DFT results

TlCrPa<sub>2</sub>O<sub>8</sub> (Cmmm, orthorhombic) by r²SCAN => magnetization M 0.0 Bohr magnetons per atom